WF6* → WF5* + F* over Si-terminated tetragonal WSi2(112) in the presence of 4.8 CH3 per nm², supercell area of 1.24 nm²; rev-vdW-DF2 (remark: the layer rearranges into a higher form than its reference, and a lower one may exist; DFT didn't follow the whole path); length of the breaking W-F bond in the transition state 2.82 Å; magnitude of the TS imaginary frequency with the slab atoms held fixed 117 cm^-1; q_ads(TS), net Bader charge -1.29 e; ZPE correction to the forward barrier -0.03 eV